DFT results

PtAu in P-6m2, #187, +2.25% biaxial strain in the (0001) plane, other dimensions held by EAM (force field) → minimum optical phonon frequency ω_min at the Γ point (imaginary modes negative) 60.61 cm^-1
L21 YAu2In by AM05 → minimum optical phonon frequency ω_min at the Γ point (imaginary modes negative) 75.80 cm^-1
Ca2AgPb in Amm2, #38 by DFT-PBE → minimum optical phonon frequency ω_min at the Γ point (imaginary modes negative) 56.96 cm^-1
SnGeO2 in P4/nmm, +1.5% biaxial strain in the (001) plane by r2SCAN+rVV10 → minimum optical phonon frequency ω_min at the Γ point (imaginary modes negative) -75.49 cm^-1
ordered Hf0.5Zr0.5N in P4/mmm, #123, at 3 GPa by SevenNet-0 (machine-learned potential) → minimum optical phonon frequency ω_min at the Γ point (imaginary modes negative) -26.35 cm^-1
LaB2 in I4/mmm, #139 by DFT-r2SCAN → minimum optical phonon frequency ω_min at the Γ point (imaginary modes negative) 124.2 cm^-1
AlCu in R-3m, #166 by DFT-PBE → minimum optical phonon frequency ω_min at the Γ point (imaginary modes negative) 165.4 cm^-1
ScCuCdAl in F-43m, #216 by PET-OMat-S (machine-learned potential) → minimum optical phonon frequency ω_min at the Γ point (imaginary modes negative) 116.2 cm^-1
Ni3Pd in Fm-3m, at 2 GPa by MEAM (force field) → minimum optical phonon frequency ω_min at the Γ point (imaginary modes negative) 218.6 cm^-1
Pb3MgNb2O9 in P-3m1, #164 by DFT-r2SCAN → minimum optical phonon frequency ω_min at the Γ point (imaginary modes negative) -104.7 cm^-1
BaSi2 in P-3m1, on the lattice of CaSi2 by DFT-PBEsol → minimum optical phonon frequency ω_min at the Γ point (imaginary modes negative) 154.9 cm^-1
Zn5HgTe6 in P3m1, #156 by Stillinger-Weber (force field) → minimum optical phonon frequency ω_min at the Γ point (imaginary modes negative) 23.76 cm^-1
Rb4AgFeF8 in C2/m, #12 by SevenNet-l3i5 (machine-learned potential) (remark: not the ground state) → minimum optical phonon frequency ω_min at the Γ point (imaginary modes negative) 25.78 cm^-1
O3-type NaCrS2 in R-3m by MACE-MPA-0 (machine-learned potential) → minimum optical phonon frequency ω_min at the Γ point (imaginary modes negative) 135.0 cm^-1
ordered Ge0.5Sn0.5O2 in P63mc, #186 by DFT-PBEsol → minimum optical phonon frequency ω_min at the Γ point (imaginary modes negative) -143.6 cm^-1, mean clamped-ion dielectric constant 2.557, long-wavelength index of refraction (isotropic average) 1.599, signed birefringence (nε − nω) 0.000
Sn2PbSi in R3m, #160 by MACE-MPA-0 (machine-learned potential) → minimum optical phonon frequency ω_min at the Γ point (imaginary modes negative) 29.62 cm^-1
PtTe2 in P-3m1, #164, -1.5% biaxial strain in the (10-10) plane, other dimensions held by DFT-PBE → minimum optical phonon frequency ω_min at the Γ point (imaginary modes negative) 99.98 cm^-1
Ga2PSb in P3m1, at 3 GPa by PET-MAD-S 1.6 (machine-learned potential) → minimum optical phonon frequency ω_min at the Γ point (imaginary modes negative) 56.35 cm^-1
InAlSb2 in P3m1, +2% uniaxial strain along [11-20] by DFT (LDA) → minimum optical phonon frequency ω_min at the Γ point (imaginary modes negative) 36.76 cm^-1
MnZnSn2O6 in R3 by PET-OMat-S (machine-learned potential) → minimum optical phonon frequency ω_min at the Γ point (imaginary modes negative) 104.6 cm^-1
RuAl in P4/mmm, #123, on the lattice of RuNi by DFT-PBEsol → minimum optical phonon frequency ω_min at the Γ point (imaginary modes negative) 281.6 cm^-1
ScAl3O6 in R3, +2.4% uniaxial strain along [0001] by DFT-PBEsol → minimum optical phonon frequency ω_min at the Γ point (imaginary modes negative) 235.2 cm^-1
Hf2TiCrN4 in P2/m, #10 by MACE-MPA-0 (machine-learned potential) → minimum optical phonon frequency ω_min at the Γ point (imaginary modes negative) 78.11 cm^-1
CuCd2GaTe4 in Cm, #8 by MACE-MPA-0 (machine-learned potential) → minimum optical phonon frequency ω_min at the Γ point (imaginary modes negative) 33.01 cm^-1